Calculated properties

r2SCAN+rVV10 predicts that OH-covered am-InGaZnO4 in a rearranged geometry, with 0.9 × 10¹⁴ OH/cm² replaced by Br (1.16 nm² supercell) (remark: one patch of a glass that a learned potential made) has an avg. Bader partial charge prior to modification, surface In binding 1 added Br of 1.98 e, an avg. Bader partial charge, surface In carrying 1 added Br, after modification of 1.89 e, a starting mean length of the surviving In–O back bonds at surface In to which 1 added Br will be bonded of 2.209 angstrom and a mean bond distance from surface In carrying 1 added Br to its back-bonded O neighbours, intact bonds, after modification of 2.217 angstrom.
CCSD(T)//ωB97X-D3(BJ) predicts that the gas-phase dissociative ionization e⁻ + Se(tBu)Cl → Se(tBu)⁺ + Cl + 2 e⁻ (remark: not checked against measurements) has a thermochemical onset at 0 K of 11.14 eV.
ωB97M-V//ωB97X-D3(BJ) gives the gas-phase dissociation LuOF⁺ → LuO + F⁺ (remark: not checked against measurements) a dissociation energy at 0 K of 14.83 eV.
harmonic transition-state theory on optB88-vdW//rev-vdW-DF2 predicts that *CH2N → *CH2 + *N over Rh(111) (remark: the same calculation in rev-vdW-DF2 missed its lab check on barriers) has a log10 of the forward rate coefficient in s⁻¹ at 200 °C of -2.4, a log10 of the forward rate coefficient in s⁻¹ at 300 °C of 0.4, a log10 of the forward rate coefficient in s⁻¹ at 400 °C of 2.3 and a log10(k_rev/s⁻¹) at 300 °C, per site at unit coverages of 0.1.
RPBE ΔSCF on r2SCAN+rVV10 geometries gives a surface Ti atom (bonded to 5 N, and to F of the adsorbate; 0.1 Å below the adsorbate-free surface's top heavy atom; one of 2 alike) beside intact adsorbed CF3COOH on bare TiN(100) (coverage 0.86 per nm²) (remark: its lab check passed, but had no case like this; at best metastable, as a reacted form is lower) a binding energy offset of the titanium 2p3/2 photoemission peak from the substrate's own peak of -0.03 eV.
r2SCAN ΔSCF on r2SCAN+rVV10 geometries predicts that a C atom (in C4H12N, which has no bond to the surface; bonded to 3 H and C; 2.0 Å below the adsorbate-free surface's top heavy atom) of reacted HNEt2 (turned into C4H12N (with H from the slab, with no bond to the surface)) on amorphous SiO2 with 4.1 OH per nm² (coverage 0.69 per nm²) (remark: its lab check passed, but had no case like this; one small patch, and a learned potential made the glass; the surface is metastable, as it has a lower form; other products may be lower) has a BE(C 1s) relative to E_vac of the surface prior to adsorption (single-line experimental calibration) of 290.39 eV.
ωB97X-D3(BJ) gives the gas-phase protolysis IrCp(CO)2 + HI → IrI(CO)2 + CpH an activation entropy at 298 K and 1 bar relative to the separated reactants on the singlet surface of -143.0 J/(mol K) and a zero-point energy of the singlet transition state relative to the separated reactants of -1.4 kJ/mol.
HISS predicts that As on O's site in monoclinic HfO2 (P21/c) (on the O site with 3 Hf neighbours at a mean 2.08 Å, net spin 0 μB at charge +7 and 1 μB at charge +6) (remark: it has rearranged away from the named sites; one charge is never the lowest (negative U); an unsure charge correction; the carrier changes its orbital on the way; one vibration describes it poorly; from an extrapolated curve; such barriers missed their lab check, and real ones can be far lower) has an electron capture barrier Eb (classical, CCD, initial charge state q = +7) of 0.24 eV.